Formula	Space group	System	Method	Remark	Result
wurtzite BP	-	(21$\bar{3}$0) surface plane	DFT-r2SCAN	-	γ$_{surf}$ 1.7 J m-2
Ge2 Sc2 Te5	Cm	-	r2SCAN+rVV10	-	density 5.63 g/cm^3; formation energy ΔE$_{cp}$ relative to the most competing phases 26 meV per atom; density of states at the Fermi level 0.05 per eV per atom
Cu1 Li1 Mn1 O4 Sn1	I$\bar{4}$	-	r2SCAN+U	-	average volume per atom 13 A^3/atom
Fe1 Ni1	Pmma	(001) surface plane	DFT-r2SCAN	-	γ$_{surf}$ 2.1 J m-2
Y3CuTe5	Cm	(010) surface	DFT-r2SCAN	-	γ$_{surf}$ 0.6 J m-2
Sb2 Se7 V1	C2/m	-	r2SCAN+rVV10	the magnetic order is undecided	magnetic moment 0.2 Bohr magnetons per atom
Ca1 Cu4 O6	P$\bar{1}$	-	r2SCAN+U+rVV10	-	maximum local magnetic moment 0.59 Bohr magnetons; magnetization 0.00 T
O7 Si1 Ta2	C2	-	r2SCAN+rVV10	-	magnetic moment 0.0 Bohr magnetons per atom
NiAs-type MnSe	P6$_3$/mmc	-	DFT-r2SCAN	-	bulk elastic modulus 70 GPa
RuIrSe4	P21/m	-	r2SCAN+rVV10	-	ΔE$_f$ -0.4 eV/atom
Ag1 H4 In2 O6	P$\bar{1}$	(011) surface plane	r2SCAN+rVV10	perhaps lowered by a distortion	γ$_{surf}$ 1.1 J m-2
Hf1 S2 Se2 Zr1	P2/m	-	r2SCAN+rVV10	-	calculated band-gap energy 0.7 eV
Ba1 Cu1 F6 Fe1	P2$_1$/c	-	r2SCAN+U	-	ΔE$_f$ -2.8 eV/atom
Bi1 La1 S5 Sn1	Pnma	-	r2SCAN+rVV10	-	ΔE$_f$ -1.1 eV/atom
Gd3 La13 O23	P3m1	-	DFT-r2SCAN	the magnetic order is undecided	maximum local magnetic moment 6.88 Bohr magnetons; magnetization 0.13 T; E(lowest non-FM order) − E(FM) -10 meV per magnetic atom
Ca6 Ge2 Li1 Ni1 O12	R32	-	DFT-r2SCAN	-	calculated band-gap energy 0.7 eV
In2O	Pbcm	-	DFT-r2SCAN	-	magnetic moment 0.0 Bohr magnetons per atom
Bi2IrO5	C2/c	-	DFT-r2SCAN	the magnetic order is undecided	maximum local magnetic moment 0.30 Bohr magnetons; magnetization 0.00 T; absolute spin polarisation at the Fermi level 0.00 %; E(lowest non-FM order) − E(FM) -1 meV per magnetic atom
SrFeO(BO3)	Pnma	-	r2SCAN+U	-	bulk elastic modulus 111 GPa
Ba1 F6 Sr1 Ti1	Imm2	-	r2SCAN+U	-	average volume per atom 16 A^3/atom
H4 O4 Os1 Th3	P4/mmm	-	r2SCAN+rVV10	-	density 11.09 g/cm^3; formation energy ΔE$_{cp}$ relative to the most competing phases 58 meV per atom; cohesive energy E$_c$ 6.34 eV/atom; density of states at the Fermi level 0.12 per eV per atom
As2 Be1 Mn2	P4$_2$/nmc	couplings: orders-hse06, transition: Néel, kelvin: 300	UppASD on a fit to orders in HSE06	-	maximum magnon frequency ν$_{max}$ (T = 300 K) 31.1 THz; linewidth of the highest-frequency magnons at 300 K 3.0 THz; Néel temperature used in the spin-dynamics simulation 536 K
Co3 V1 Y1	I$\bar{4}$m2	-	DFT-r2SCAN	-	calculated band-gap energy 0.0 eV
GeRuO4	P21/m	-	DFT-r2SCAN	-	maximum local magnetic moment 0.98 Bohr magnetons; magnetization 0.00 T
O1 S1 Te1	P$\bar{6}$2m	-	r2SCAN+rVV10	-	ΔE$_f$ -0.3 eV/atom
calcite-type AlBO$_3$	-	-	G0W0@r2SCAN, before the exciton	-	calculated QP gap E$_g$ (G₀W₀, no e–h interaction) 9.47 eV
Ca3 Cu2 Ru1	P2$_1$/m	-	DFT-r2SCAN	-	density 3.88 g/cm^3; formation energy ΔE$_{cp}$ relative to the most competing phases 12 meV per atom; cohesive energy E$_c$ 3.46 eV/atom; density of states at the Fermi level 0.58 per eV per atom
CsCl-type ScCu	-	-	DFT-r2SCAN	-	ΔE$_f$ -0.3 eV/atom
C2 Re2 W1	P6$_3$/mmc	(10$\bar{1}$5) surface plane	DFT-r2SCAN	-	work function Φ 4.7 eV
La2MoO6	Pm	no spin	DFT-r2SCAN	-	density 6.42 g/cm^3; cohesive energy E$_c$ 6.24 eV/atom
F6 Fe1 Mo1	P4$_1$22	-	r2SCAN+U	-	density 2.88 g/cm^3; formation energy ΔE$_{cp}$ relative to the most competing phases 34 meV per atom
Ca1 Rb3 Te7 Y3	R3m	(11$\bar{2}$0) surface plane	r2SCAN+rVV10	-	ionization potential (IP) 4.3 eV